Computed values

With HSE06//r2SCAN+rVV10, we obtain for bare Cu2O(111) (remark: the surface is metastable, as it has a lower form; a thin slab's edges, which may be those of its other face) a vacuum-aligned VBM energy of -5.80 eV and an energy of the bottom of the conduction band, with the vacuum level as zero of -3.76 eV. Calculations on Ge(100)-(2×1), with one H on each dimer atom with HSE06//r2SCAN+rVV10 (remark: a thin slab's edges, which may be those of its other face) yield a vacuum-aligned VBM energy of -5.07 eV and an energy of the bottom of the conduction band, with the vacuum level as zero of -3.39 eV. Calculations on bare NiO(100) with HSE06//r2SCAN+rVV10 (remark: no Hubbard U; a thin slab's edges, which may be those of its other face) yield a vacuum-aligned VBM energy of -5.59 eV and an energy of the bottom of the conduction band, with the vacuum level as zero of -2.00 eV. Calculations on Si(100)-(2×1), with one H on each dimer atom with HSE06+D3(BJ)//r2SCAN+rVV10 (remark: a thin slab's edges, which may be those of its other face) yield a valence band maximum relative to the vacuum level of -5.43 eV and a conduction band minimum relative to the vacuum level of -3.59 eV. Calculations on free-standing monolayer WSe2 (2H) under 2% biaxial compression with rev-vdW-DF2 (remark: such values missed their lab check) yield an energy of the top of the valence band, referenced to the vacuum level of -5.24 eV. Calculations on bare diamond(100), with symmetric dimers (2×1) with r2SCAN+rVV10 (remark: a thin slab's edges, which may be those of its other face) yield a vacuum-aligned VBM energy of -5.89 eV and an energy of the bottom of the conduction band, with the vacuum level as zero of -4.39 eV. With r2SCAN+rVV10, we obtain for AlN(10-10), with one F on each top Al and one H on each top N (remark: a thin slab's edges, which may be those of its other face) a vacuum-aligned VBM energy of -8.53 eV and an energy of the bottom of the conduction band, with the vacuum level as zero of -3.27 eV. With r2SCAN+rVV10, we obtain for free-standing monolayer MoS2 (2H) under 2% biaxial tension (remark: such values missed their lab check) an energy of the top of the valence band, referenced to the vacuum level of -6.02 eV. Calculations on free-standing monolayer 1T-SnS2 with HSE (remark: such values missed their lab check) yield an energy of the top of the valence band, referenced to the vacuum level of -7.44 eV. With r2SCAN+rVV10, we obtain for GaN(10-10), with one NH2 on each top Ga and one H on each top N (remark: a thin slab's edges, which may be those of its other face) a vacuum-aligned VBM energy of -5.07 eV and an energy of the bottom of the conduction band, with the vacuum level as zero of -2.48 eV. Calculations on free-standing monolayer 2H-WS2 with dielectric-dependent range-separated hybrid r2SCAN (remark: such values missed their lab check) yield an energy of the top of the valence band, referenced to the vacuum level of -6.43 eV. With HSE06//r2SCAN+rVV10, we obtain for chlorinated α-Al2O3(0001), with 5.1 terminal Cl and 5.1 bridging OH per nm² (remark: a thin slab's edges, which may be those of its other face) a vacuum-aligned VBM energy of -9.45 eV and an energy of the bottom of the conduction band, with the vacuum level as zero of -2.57 eV.